First-principles data

r2SCAN meta-GGA gives RuNbK2O6 [Fm-3m] a cell volume per atom of 12.1 Å³/atom.